[transition-state theory on rev-vdW-DF2//r²SCAN+rVV10] amorphous HfO2 with 6.7 OH/nm², HfCl4 adsorbed on a full inhibitor layer of pivalic acid (bound by tBuCOOH + OH* → C5H9O2* + H2O; 3.3 per nm²), less one molecule per cell,, 1.19 nm² periodic slab, gas held at 10 Pa (remark: not checked against measurements; one patch of a glass that a learned potential made; with estimated vibrations): log10(equilibrium coverage) of the molecularly adsorbed species at 250 °C, as a fraction of sites and with reactions neglected = 0.0